First-principles data

* gas-phase reaction CH2CCHCHCHCCH → CHCCHCHCHCCH + H: r2SCAN+rVV10//PBE0-D3(BJ) ΔH_r(T = 298 K) 324.4 kJ/mol
* the gas-phase protolysis BCl2OH + H2O → BCl(OH)2 + HCl: ωB97M-V//ωB97X-D3(BJ) ΔH_r(T = 298 K) -51.4 kJ/mol, ΔG_rxn (100 °C, 1 bar) -45.6 kJ/mol, ΔG_rxn (200 °C, 1 bar) -44.1 kJ/mol, ΔG_rxn (300 °C, 1 bar) -42.6 kJ/mol, ΔG_rxn (400 °C, 1 bar) -41.2 kJ/mol
* SiH3N(CH3)2 + Si2Cl6 → CH3N(CH3)SiH2SiCl3 + SiHCl3 (silylation, gas phase): ωB97M-V//ωB97X-D3(BJ) (remark: not checked against measurements) ΔH_r(T = 298 K) -11.9 kJ/mol, ΔG_rxn (100 °C, 1 bar) -14.4 kJ/mol, ΔG_rxn (200 °C, 1 bar) -15.1 kJ/mol, ΔG_rxn (300 °C, 1 bar) -15.9 kJ/mol, ΔG_rxn (400 °C, 1 bar) -16.7 kJ/mol
* gas-phase reaction ZrCl3I + HI → ZrCl2I2 + HCl: CCSD(T)//ωB97X-D3(BJ) (remark: the same calculation in ωB97M-V missed its lab check on transition metals' reaction enthalpies) ΔH_r(T = 298 K) 8.2 kJ/mol
* gas-phase silylation Mo(CH2CHCH2)Cp(CO)2 + Si2Cl6 → Mo(SiCl3)Cp(CO)2 + SiCl3CH2CHCH2: PW6B95-D3(BJ)//ωB97X-D3(BJ) (remark: not checked against measurements; an atom bridges the metal and another atom in the product) ΔH_r(T = 298 K) 6.9 kJ/mol
* the gas-phase protolysis Ta(CH3)3Cl2 + CH3CH2OH → Ta(CH3CH2O)(CH3)2Cl2 + CH4: ωB97M-V//ωB97X-D3(BJ) (remark: this method missed its lab check on transition metals' reaction enthalpies) ΔH_r(T = 298 K) -176.5 kJ/mol, ΔG_rxn (100 °C, 1 bar) -167.6 kJ/mol, ΔG_rxn (200 °C, 1 bar) -164.8 kJ/mol, ΔG_rxn (300 °C, 1 bar) -161.8 kJ/mol, ΔG_rxn (400 °C, 1 bar) -158.7 kJ/mol
* the gas-phase ligand exchange NbBr5 + Al(N(CH3)2)3 → Nb(N(CH3)2)Br4 + Al(N(CH3)2)2Br: PW6B95-D3(BJ)//ωB97X-D3(BJ) (remark: not checked against measurements) ΔH_r(T = 298 K) -83.2 kJ/mol
* the gas-phase protolysis Ru(OH)Cl3 + H2O → Ru(OH)2Cl2 + HCl: CCSD(T)//ωB97X-D3(BJ) (remark: the same calculation in ωB97M-V missed its lab check on transition metals' reaction enthalpies) ΔH_r(T = 298 K) 12.8 kJ/mol
* gas-phase reaction CuCl + CH3CH2OH → Cu(CH3CH2O) + HCl: ωB97M-V//ωB97X-D3(BJ) (remark: this method missed its lab check on transition metals' reaction enthalpies) ΔH_r(T = 298 K) 126.0 kJ/mol, ΔG_rxn (100 °C, 1 bar) 126.4 kJ/mol, ΔG_rxn (200 °C, 1 bar) 126.7 kJ/mol, ΔG_rxn (300 °C, 1 bar) 127.1 kJ/mol, ΔG_rxn (400 °C, 1 bar) 127.4 kJ/mol
* gas-phase reaction MoF6 + CH3CH2OH → Mo(CH3CH2O)F5 + HF: r2SCAN-D4//ωB97X-D3(BJ) (remark: the same calculation in ωB97M-V missed its lab check on transition metals' reaction enthalpies) ΔH_r(T = 298 K) -33.0 kJ/mol
* the gas-phase silylation Ti(N(CH3)2)2Cl2 + Si2H6 → Ti(N(CH3)2)(SiH3)Cl2 + SiH3N(CH3)2: ωB97M-V//ωB97X-D3(BJ) (remark: not checked against measurements) ΔH_r(T = 298 K) 57.0 kJ/mol, ΔG_rxn (100 °C, 1 bar) 51.1 kJ/mol, ΔG_rxn (200 °C, 1 bar) 49.7 kJ/mol, ΔG_rxn (300 °C, 1 bar) 48.4 kJ/mol, ΔG_rxn (400 °C, 1 bar) 47.2 kJ/mol
* bimolecular gas-phase exchange MoO2F2 + TiCl4 → MoO2ClF + TiCl3F: PW6B95-D3(BJ)//ωB97X-D3(BJ) (remark: not checked against measurements) ΔH_r(T = 298 K) -23.4 kJ/mol
* gas-phase oxidative addition MoCp2 + GeH4 → MoH(GeH3)Cp2: PBE0-D3(BJ)//ωB97X-D3(BJ) (remark: the same calculation in ωB97M-V missed its lab check on transition metals' reaction enthalpies) ΔH_r(T = 298 K) -151.2 kJ/mol
* gas-phase reaction Hf(CH3O)3Cp + Si(OH)3(Si(OH)3) → Hf(Si(OH)3)(CH3O)2Cp + Si(OH)3(OCH3), second reactant: a molecular model of an oxygen vacancy, which is an Si-Si bond; surface modeled: silica: PW6B95-D3(BJ)//ωB97X-D3(BJ) (remark: not checked against measurements) ΔH_r(T = 298 K) 18.0 kJ/mol
* vapor-phase conversion of MoF6 and GeH3 into MoF5 and GeH3F by an abstraction mechanism: PW6B95-D3(BJ)//ωB97X-D3(BJ) (remark: the same calculation in ωB97M-V missed its lab check on transition metals' reaction enthalpies) ΔH_r(T = 298 K) -175.6 kJ/mol
* gas-phase ligand exchange Rh(acac)(cod) + AlCl3 → Rh(cod)Cl + Al(acac)Cl2, acac: acetylacetonate, cod: 1,5-cyclooctadiene: PW6B95-D3(BJ)//ωB97X-D3(BJ) (remark: not checked against measurements) ΔH_r(T = 298 K) -93.0 kJ/mol
* bimolecular gas-phase exchange ZrHCl3 + BH3 → ZrH2Cl2 + BH2Cl: ωB97M-V//ωB97X-D3(BJ) (remark: not checked against measurements) ΔH_r(T = 298 K) 109.4 kJ/mol, ΔG_rxn (100 °C, 1 bar) 102.2 kJ/mol, ΔG_rxn (200 °C, 1 bar) 100.0 kJ/mol, ΔG_rxn (300 °C, 1 bar) 97.7 kJ/mol, ΔG_rxn (400 °C, 1 bar) 95.3 kJ/mol
* gas-phase silylation NbCp(CO)4 + SiH4 → Nb(SiH3)(CO)4 + CpH: PBE0-D3(BJ)//ωB97X-D3(BJ) (remark: not checked against measurements; an atom bridges the metal and another atom in the product) ΔH_r(T = 298 K) 246.4 kJ/mol
* gas-phase oxidative addition Pt(CH3)2(cod) + CH3CH2I → Pt(C2H5)(CH3)2(cod)I, cod: 1,5-cyclooctadiene: PW6B95-D3(BJ)//ωB97X-D3(BJ) (remark: the same calculation in ωB97M-V missed its lab check on transition metals' reaction enthalpies) ΔH_r(T = 298 K) -17.8 kJ/mol
* gas-phase oxidative addition Mo(EtCp)2 + H2 → MoH2(EtCp)2: PW6B95-D3(BJ)//ωB97X-D3(BJ) (remark: the same calculation in ωB97M-V missed its lab check on transition metals' reaction enthalpies) ΔH_r(T = 298 K) -111.5 kJ/mol
* gas-phase reaction Ti(CH3)Cl3 + HI → TiCl3I + CH4: PBE0-D3(BJ)//ωB97X-D3(BJ) (remark: the same calculation in ωB97M-V missed its lab check on transition metals' reaction enthalpies) ΔH_r(T = 298 K) -149.2 kJ/mol
* gas-phase reaction MoCl4 + H2O2 → Mo(OOH)Cl3 + HCl: r2SCAN-D4//ωB97X-D3(BJ) (remark: the same calculation in ωB97M-V missed its lab check on transition metals' reaction enthalpies) ΔH_r(T = 298 K) -12.0 kJ/mol
* bimolecular gas-phase exchange RuCl2(CO)3 + Al(CH3)3 → Ru(CH3)Cl(CO)3 + Al(CH3)2Cl: PW6B95-D3(BJ)//ωB97X-D3(BJ) (remark: not checked against measurements) ΔH_r(T = 298 K) -87.7 kJ/mol
* gas-phase reaction PtHCl(CO)2 + H2 → PtH2(CO)2 + HCl: r2SCAN-D4//ωB97X-D3(BJ) (remark: the same calculation in ωB97M-V missed its lab check on transition metals' reaction enthalpies) ΔH_r(T = 298 K) 36.9 kJ/mol
* gas-phase reaction between AlH(CH3)2 and atomic F yielding AlH(CH2)(CH3) and HF by abstraction: PW6B95-D3(BJ)//ωB97X-D3(BJ) ΔH_r(T = 298 K) -149.6 kJ/mol
* gas-phase reaction GeH3I + HI → GeH2I2 + H2: ωB97M-V//ωB97X-D3(BJ) ΔH_r(T = 298 K) -60.6 kJ/mol, ΔG_rxn (100 °C, 1 bar) -52.1 kJ/mol, ΔG_rxn (200 °C, 1 bar) -49.9 kJ/mol, ΔG_rxn (300 °C, 1 bar) -47.9 kJ/mol, ΔG_rxn (400 °C, 1 bar) -46.0 kJ/mol
* gas-phase ligand exchange Ir(acac)3 + AlH3 → IrH(acac)2 + AlH2(acac), acac: acetylacetonate: ωB97M-V//ωB97X-D3(BJ) (remark: not checked against measurements) ΔH_r(T = 298 K) -179.3 kJ/mol, ΔG_rxn (100 °C, 1 bar) -197.4 kJ/mol, ΔG_rxn (200 °C, 1 bar) -203.2 kJ/mol, ΔG_rxn (300 °C, 1 bar) -209.1 kJ/mol, ΔG_rxn (400 °C, 1 bar) -215.1 kJ/mol
* bimolecular gas-phase exchange RuH2Cl2 + AlH3 → RuH3Cl + AlH2Cl: PW6B95-D3(BJ)//ωB97X-D3(BJ) (remark: not checked against measurements; a species has a lower, rearranged form; a species is a high-lying singlet, not what would really form) ΔH_r(T = 298 K) -42.2 kJ/mol
* the gas-phase ligand exchange GeH4 + Al(CH3)2Cl → GeH3Cl + AlH(CH3)2: PBE0-D3(BJ)//ωB97X-D3(BJ) (remark: not checked against measurements) ΔH_r(T = 298 K) 106.3 kJ/mol
* vapor-phase SiHCl insertion into a bond of WOF4 producing WO(SiHClF)F3: r2SCAN-D4//ωB97X-D3(BJ) (remark: the same calculation in ωB97M-V missed its lab check on transition metals' reaction enthalpies) ΔH_r(T = 298 K) -199.5 kJ/mol
* bimolecular gas-phase exchange GeH4 + TiCl4 → GeH3Cl + TiHCl3: PW6B95-D3(BJ)//ωB97X-D3(BJ) (remark: not checked against measurements) ΔH_r(T = 298 K) 106.8 kJ/mol
* bimolecular gas-phase exchange ZrH2F2 + SiH4 → ZrH3F + SiH3F: PW6B95-D3(BJ)//ωB97X-D3(BJ) (remark: not checked against measurements) ΔH_r(T = 298 K) 118.7 kJ/mol